Simulation summary

We ran vdW-DF-C09 on Sc2ZrS3 (space group P6_3/mmc) and found that its N(E) within ~0.4 eV of EF is 0.468 states/eV per atom.

We ran DFT-LDA on the (101) surface of Zr2TiZn3 (space group P4/mmm) (12.2 Å film) (remark: doubtful: it includes the strain energy of another functional's geometry) and found that its surface energy γ is 2.23 J/m².

We ran DFT (PBEsol) on Ti at the Zr position in Sc3ZrGe2C2 (space group P3m1) (1 in 4) and found that its N(E) within ~0.4 eV of EF is 0.306 states/eV per atom.

We ran N12 on In at the Ge position in Heusler MnCo2Ge (1 in 8) and found that its N(E) within ~0.4 eV of EF is 0.432 states/eV per atom, its spin polarization near EF is 59.96 %, its net spin magnetic moment per cell is 39.01 μ_B and its largest single-site spin moment (m_max) is 3.009 μ_B.

We ran HSE06 hybrid DFT on a (1 0 0)-oriented surface of BaRuIrGe2 (space group I-4m2) (12.8 Å film) (remark: doubtful: it includes the strain energy of another functional's geometry) and found that its surface energy γ is 1.47 J/m².

When a (1 0 0)-oriented surface of Au2Sn (space group I4/mmm) (13.0 Å film) is calculated with HSE06 hybrid DFT, the WF is 4.53 eV.

We ran DFT (PBEsol) on a (1 1 0)-oriented surface of Cs2TlRuF6 (space group Fm-3m) (9.8 Å film) and found that its magnetization M is 0.10 μB per atom.

We ran SevenNet-l3i5+D3(BJ) (machine-learned potential) on a neutral Mo vacancy (next to 1 S, 2 Se and 3 Te) in a sheet of Mo2SSeTe2 (36-atom cell, from the pure elements) and found that its formation energy is 2.35 eV.